anatase TiO2, Al substituting for Ti, net spin moment: 2 μB for charge +1, 1 μB for charge 0 / r2SCAN (remark: the same atoms are lower as another defect; one charge would lose its carrier to a band; from an extrapolated curve; such values missed their lab check) / relaxation energy (charge +1, from the geometry of charge 0) 0.67 eV / Huang Rhys factor (charge +1, from the geometry of charge 0) 17
ZnGaInO4 [P2/m, monoclinic], vacant Zn site complexed with Al substituting for Ga, cation-ordered structure, total magnetic moment 1 μB for q = +1 and 0 μB for q = 0 / r2SCAN (remark: one charge is never the lowest (negative U); the spin is unsure; from an extrapolated curve; such values missed their lab check) / relaxation energy (charge +1, from the geometry of charge 0) 0.70 eV / Huang Rhys factor (charge +1, from the geometry of charge 0) 23
2H-AlN, Tc substituting for Al, μ_tot(q = 0) = 0 μB, μ_tot(q = -1) = 1 μB, q = -1 in a metastable atomic configuration / HISS (remark: such values missed their lab check) / relaxation energy (charge 0, from the geometry of charge -1) 0.86 eV / Huang Rhys factor (charge 0, from the geometry of charge -1) 12 / effective phonon energy (charge 0, along the 0/-1 configuration coordinate) 68 meV / relaxation energy (charge -1, from the geometry of charge 0) 0.83 eV / Huang Rhys factor (charge -1, from the geometry of charge 0) 12 / effective phonon energy (charge -1, along the 0/-1 configuration coordinate) 63 meV
rhombohedral AlLaO3 [R-3c, rhombohedral], Cr substituting for Al, net spin moment: 1 μB for charge +2, 2 μB for charge +1 / HSE06 (remark: such values missed their lab check) / relaxation energy (charge +2, from the geometry of charge +1) 0.83 eV / Huang Rhys factor (charge +2, from the geometry of charge +1) 16 / effective phonon energy (charge +2, along the +2/+1 configuration coordinate) 42 meV / relaxation energy (charge +1, from the geometry of charge +2) 0.89 eV / Huang Rhys factor (charge +1, from the geometry of charge +2) 17 / effective phonon energy (charge +1, along the +2/+1 configuration coordinate) 43 meV
4H-SiC [P63mc], Al on Si's site next to a vacancy of C, on the hexagonal site of Si and the quasi-cubic site of C, net spin 0 μB at charge -1 and 1 μB at charge -2, in a metastable form at charge -1 / DD-r²SCAN (remark: the spin is unsure; a lower electronic state was found; such values missed their lab check) / relaxation energy (charge -1, from the geometry of charge -2) 0.57 eV / Huang Rhys factor (charge -1, from the geometry of charge -2) 15 / effective phonon energy (charge -1, along the -1/-2 configuration coordinate) 34 meV / relaxation energy (charge -2, from the geometry of charge -1) 0.57 eV / Huang Rhys factor (charge -2, from the geometry of charge -1) 14 / effective phonon energy (charge -2, along the -1/-2 configuration coordinate) 35 meV
rutile SnO2, Os substituting for Sn, net spin moment: 1 μB for charge +3, 0 μB for charge +2 / HSE06 (remark: such values missed their lab check) / relaxation energy (charge +3, from the geometry of charge +2) 0.72 eV / Huang Rhys factor (charge +3, from the geometry of charge +2) 19 / effective phonon energy (charge +3, along the +3/+2 configuration coordinate) 30 meV / relaxation energy (charge +2, from the geometry of charge +3) 0.76 eV / Huang Rhys factor (charge +2, from the geometry of charge +3) 19 / effective phonon energy (charge +2, along the +3/+2 configuration coordinate) 31 meV
wurtzite ZnO, Tc substituting for Zn, net spin moment: 2 μB for charge +3, 1 μB for charge +2 / HSE06 (remark: the spin is unsure; such values missed their lab check) / relaxation energy (charge +3, from the geometry of charge +2) 0.84 eV / Huang Rhys factor (charge +3, from the geometry of charge +2) 20 / effective phonon energy (charge +3, along the +3/+2 configuration coordinate) 36 meV / relaxation energy (charge +2, from the geometry of charge +3) 0.87 eV / Huang Rhys factor (charge +2, from the geometry of charge +3) 21 / effective phonon energy (charge +2, along the +3/+2 configuration coordinate) 36 meV
α-Al2O3 [R-3c], Zn on Al's site next to interstitial H, net spin 2 μB at charge +2 and 1 μB at charge +1 / HSE06 (remark: it has rearranged away from the named sites; from an extrapolated curve; such values missed their lab check) / relaxation energy (charge +2, from the geometry of charge +1) 1.33 eV
HfO2 [Pca21], In on Hf's site, net spin 1 μB at charge -2 and 0 μB at charge -3 / r2SCAN (remark: one charge is never the lowest (negative U); the same atoms are lower as another defect; such values missed their lab check) / relaxation energy (charge -2, from the geometry of charge -3) 1.44 eV
zincblende AlAs, Ti substituting for Al, net spin moment: 1 μB for charge 0, 2 μB for charge -1 / r2SCAN (remark: such values missed their lab check) / relaxation energy (charge 0, from the geometry of charge -1) 0.11 eV / Huang Rhys factor (charge 0, from the geometry of charge -1) 4.0 / effective phonon energy (charge 0, along the 0/-1 configuration coordinate) 25 meV / relaxation energy (charge -1, from the geometry of charge 0) 0.11 eV / Huang Rhys factor (charge -1, from the geometry of charge 0) 3.9 / effective phonon energy (charge -1, along the 0/-1 configuration coordinate) 25 meV
hexagonal La2O3, C substituting for O, μ_tot(q = +3) = 1 μB, μ_tot(q = +2) = 2 μB, q = +3 in a metastable atomic configuration / r2SCAN (remark: one charge is never the lowest (negative U); such values missed their lab check) / relaxation energy (charge +3, from the geometry of charge +2) 1.06 eV / Huang Rhys factor (charge +3, from the geometry of charge +2) 32 / effective phonon energy (charge +3, along the +3/+2 configuration coordinate) 27 meV / relaxation energy (charge +2, from the geometry of charge +3) 1.09 eV / Huang Rhys factor (charge +2, from the geometry of charge +3) 35 / effective phonon energy (charge +2, along the +3/+2 configuration coordinate) 26 meV
diamond cubic Si, As at a substitutional site complexed with As at a substitutional site, net spin moment: 1 μB for charge +1, 0 μB for charge 0 / r2SCAN (remark: it has rearranged away from the named sites; the pair isn't bound at some charges; such values missed their lab check) / relaxation energy (charge +1, from the geometry of charge 0) 0.68 eV / relaxation energy (charge 0, from the geometry of charge +1) 0.01 eV
cubic BAs [F-43m, cubic], Cu substituting for B, net spin moment: 2 μB for charge 0, 1 μB for charge -1 / r2SCAN (remark: the spin is unsure; such values missed their lab check) / relaxation energy (charge 0, from the geometry of charge -1) 0.04 eV / Huang Rhys factor (charge 0, from the geometry of charge -1) 2.8 / effective phonon energy (charge 0, along the 0/-1 configuration coordinate) 16 meV / relaxation energy (charge -1, from the geometry of charge 0) 0.06 eV / Huang Rhys factor (charge -1, from the geometry of charge 0) 2.8 / effective phonon energy (charge -1, along the 0/-1 configuration coordinate) 22 meV
β-Si3N4, vacant N site complexed with Ti substituting for Si, 3-coordinate N site, mean N–Si bond length 1.73 Å, spin-only moments 0 μB (charge +1) and 1 μB (charge 0) / HISS (remark: such values missed their lab check) / relaxation energy (charge +1, from the geometry of charge 0) 0.83 eV / Huang Rhys factor (charge +1, from the geometry of charge 0) 13 / effective phonon energy (charge +1, along the +1/0 configuration coordinate) 55 meV / relaxation energy (charge 0, from the geometry of charge +1) 0.84 eV / Huang Rhys factor (charge 0, from the geometry of charge +1) 13 / effective phonon energy (charge 0, along the +1/0 configuration coordinate) 55 meV
2H-WSe2, H in an interstitial position, net spin moment: 0 μB for charge +1, 1 μB for charge 0 / HSE06 (remark: such values missed their lab check) / relaxation energy (charge +1, from the geometry of charge 0) 0.39 eV / Huang Rhys factor (charge +1, from the geometry of charge 0) 23 / effective phonon energy (charge +1, along the +1/0 configuration coordinate) 17 meV / effective phonon energy (charge 0, along the +1/0 configuration coordinate) 12 meV / emission width at 0 K (hole capture at charge 0) 0.17 eV
zincblende GaSb, Sr substituting for Ga / r²SCAN+rVV10 with HSE06 band edges (remark: an unsure finite-size correction; a charge may not be stable; unreliable, as a larger cell changes the relaxation energy greatly; this method missed its lab check on levels) / relaxation energy (electron capture at charge 0) 0.48 eV
monoclinic ZrO2 [P21/c], Tc on Zr's site, net spin 2 μB at charge -1 and 1 μB at charge -2 / r2SCAN (remark: the spin is unsure; such values missed their lab check) / relaxation energy (charge -1, from the geometry of charge -2) 0.70 eV / Huang Rhys factor (charge -1, from the geometry of charge -2) 14 / effective phonon energy (charge -1, along the -1/-2 configuration coordinate) 40 meV / relaxation energy (charge -2, from the geometry of charge -1) 0.58 eV / Huang Rhys factor (charge -2, from the geometry of charge -1) 12 / effective phonon energy (charge -2, along the -1/-2 configuration coordinate) 35 meV
bixbyite In2O3, vacant In site complexed with Ti substituting for In, on In bonded to 6 O at 2.18 Å on average and In bonded to 6 O at 2.19 Å on average, magnetization 1 μB per cell at charge +1 and 0 μB per cell at charge 0 / HISS (remark: one charge is never the lowest (negative U); such values missed their lab check) / relaxation energy (charge +1, from the geometry of charge 0) 1.60 eV / Huang Rhys factor (charge +1, from the geometry of charge 0) 45 / effective phonon energy (charge +1, along the +1/0 configuration coordinate) 33 meV / relaxation energy (charge 0, from the geometry of charge +1) 1.60 eV / Huang Rhys factor (charge 0, from the geometry of charge +1) 47 / effective phonon energy (charge 0, along the +1/0 configuration coordinate) 31 meV
alpha-quartz GeO2 [P3121, trigonal], vacant Ge site, μ_tot(q = 0) = 0 μB, μ_tot(q = -1) = 1 μB, q = 0 in a metastable atomic configuration / HSE06 (remark: a lower electronic state was found; it has rearranged away from the named sites; one charge is never the lowest (negative U); from an extrapolated curve; such values missed their lab check) / relaxation energy (charge -1, from the geometry of charge 0) 4.17 eV
beta-Ga2O3, vacant Ga site complexed with N substituting for O, 4 O around the Ga site (mean 1.84 Å) and 3 Ga around the O site (mean 1.87 Å), M = 1 μ_B for charge +1, 2 μ_B for charge 0, charge +1 in its metastable form / DD-r²SCAN (remark: it has rearranged away from the named sites; the same atoms are lower as another defect; one charge is never the lowest (negative U); from an extrapolated curve; such values missed their lab check) / relaxation energy (charge 0, from the geometry of charge +1) 4.96 eV